DFT results

Crystal	Space group	Functional	Result
Ti6Bi2As	P-62m	r2SCAN	per-atom electron population of the occupied Ti(3d) states 3.0; Ti 3d-band center vs. EF (occupied states) -1.60 eV; per-atom electron population of the occupied Bi(6s) states 1.6; Bi 6s-band center vs. EF (occupied states) -12.09 eV; per-atom electron population of the occupied Bi(6p) states 3.8; Bi 6p-band center vs. EF (occupied states) -3.85 eV
SrPb3Br8	R-3m	r2SCAN+rVV10	effective mass of electrons in the (001) plane 0.48 m₀
CsZnCrSe3	P21/m	r2SCAN+rVV10	saturation magnetic polarisation Js 0.22 T
CeNiGa2	Cmmm	r2SCAN	shortest Ni–Ga distance 2.39 Å; shortest Ce–Ga distance 3.18 Å
Mn3Co	I4/mmm	r2SCAN	saturation magnetic polarisation Js 1.10 T; P(EF) 59 %
LaPd2Ga	Pnma	r2SCAN	V/N 20 Å3/atom
K2GePoO6	R3	r2SCAN	electron DOS effective mass 0.69 m₀; effective conduction band density of states (300 K) 1.5e+19 cm^-3; energy separation to the next conduction band 4.07 eV; hole mass 11 m₀; hole DOS mass mdh 27 m₀; valence band effective density of states Nv at 300 K 3.5e+21 cm^-3
Ta4MnRu3	Pmmm	r2SCAN	N(EF) with SOC 0.82 per eV per atom; cohesive energy with SOC 6.75 eV per atom